Simulation summary

- Fe$_{7}$Co$_{2}$ in P$\bar{3}$m1, no. 164, (10$\bar{1}$0) slab, 3.4 Å thick layer: r2SCAN meta-GGA surface energy 2.73 J/m²
- Au$_{2}$Cu in Pnma, no. 62, (100) slab, 8.3 Å thick layer: SevenNet-l3i5 (machine-learned potential) surface energy 1.05 J/m²
- NiCu$_{5}$Al$_{4}$ in P3m1, no. 156, aluminum-site tin (site 1 of 4), 25% Sn-doped: HSE06 hybrid DFT (remark: doubtful) net spin moment of the cell 1.208 μB, largest spin moment on one atom 1.191 μB
- pyrochlore indium disilicate, indium-site selenium, on 1 of 8 sublattice sites: r2SCAN meta-GGA (remark: doubtful: the cell isn't fully relaxed) net spin moment of the cell 1 μB, largest spin moment on one atom 0.288 μB
- Co7Ni2 in P-31m, neutral Co vacancy (next to 6 Co and 6 Ni), 27-atom cell: DFT (PBEsol) density of states within about 0.4 eV of the Fermi level 1.148 states/eV per atom, spin polarisation near the Fermi level -61.96 %, net spin moment of the cell 36.91 μB, largest spin moment on one atom 1.737 μB
- Ga$_{2}$AlBAs$_{4}$ in Cm, no. 8, (010) slab, 5.7 Å thick layer: PET-OMat-S (machine-learned potential) surface energy 0.60 J/m²
- Ru4Ge3Si3 in C2, neutral Si-on-Ru antisite (site 3 of 5), 40-atom cell, from the pure elements: HSE06 hybrid DFT (remark: doubtful: it includes the strain energy of another functional's geometry) formation energy 4.20 eV
- Nb$_{2}$MoAl$_{9}$ in C2/m, no. 12, aluminum-site gallium (site 5 of 5), on 1 of 27 sublattice sites: PBEsol+DMFT (remark: doubtful: the cells may differ in a second way, such as a distortion that only some of them made, so their differences needn't come from the stated change) largest lasting moment of a d shell in the paramagnet 0.169 μB, largest instantaneous moment of a d shell 1.720 μB
- VW2GeSi5 in Fmm2, (100) surface, 4.5 Å film: r2SCAN meta-GGA density of states within about 0.2 eV of the Fermi level 0.563 states/eV per atom
- Pb5Se4Te in I4/mmm, (110) surface, 12.4 Å film: HISS calculated band gap 1.51 eV
- InGa3AlP5 in Imm2, (100) surface, 7.8 Å film: MS0 electron affinity 4.09 eV
- ordered CaGa$_{0.5}$Al$_{0.5}$ in Cmcm, no. 63, neutral aluminum vacancy, supercell size: 32 atoms, reference: pure elements: AM05 (remark: doubtful: it includes the strain energy of another functional's geometry) formation energy 1.33 eV
- Zr$_{2}$TaSe$_{5}$Te in Cm, no. 8: r²SCAN+D3(BJ) density of states within about 0.4 eV of the Fermi level 0.367 states/eV per atom, shear modulus (Hill average) 24.09 GPa, Young's modulus (Hill average) 58.44 GPa, Poisson's ratio (Hill average) 0.213
- Pd$_{3}$Cu$_{2}$Au$_{3}$ in Amm2, no. 38: PET-OMAD-S (machine-learned potential) volume 14.7 Å³ per atom
- Hf$_{3}$Sn$_{2}$S$_{2}$Se$_{8}$ in P$\bar{3}$m1, no. 164, tin-site lead, on 1 of 6 sublattice sites: r²SCAN+D3(BJ) lattice constant a 3.757 Å, lattice constant c 30.76 Å, mean distance from the doped site to its 6 nearest neighbours 2.728 Å, change in volume per atom 0.429 %
- AgZn$_{2}$GaSe$_{4}$ in Pm, no. 6: r²SCAN+D3(BJ)-ATM calculated gap between filled and empty levels 0.058 eV
- PbC$_{2}$N$_{2}$S$_{2}$ in C2/c, no. 15, neutral nitrogen vacancy, simulation box of 28 atoms: AM05 (remark: doubtful) calculated widest gap near the Fermi level 1.232 eV
- TaV2Ge6 in C222, (001) surface, 6.6 Å film: HSE06 hybrid DFT net magnetic moment 0.58 μB per atom
- K$_{4}$ZnSb$_{2}$ in R$\bar{3}$m, no. 166, (10$\bar{1}$0) slab, 8.6 Å thick layer: r2SCAN meta-GGA electron affinity 1.61 eV
- tetragonal molybdenum digermanide, molybdenum-site lead, 11.1% Pb-doped: r²SCAN+SOC density of states within about 0.4 eV of the Fermi level 0.302 states/eV per atom
- Ba$_{2}$SrO$_{3}$ in Fddd, no. 70, oxygen-site chlorine (site 1 of 2), on 1 of 12 sublattice sites: vdW-DF-cx calculated widest gap near the Fermi level 2.179 eV, calculated gap between filled and empty levels 0.000 eV
- Nb$_{6}$FeSn$_{2}$ in P31m, no. 157, tin-site cadmium, on 1 of 6 sublattice sites: mBEEF (remark: doubtful: it includes the strain energy of another functional's geometry) substitution energy 1.60 eV
- PtPd6Au2 in C2/m, (001) surface, 15.8 Å film: r2SCAN meta-GGA surface energy 1.58 J/m²
- MgYGe in I4/mmm, no. 139, (001) slab, 7.6 Å thick layer: DFT (PBEsol) work function 2.89 eV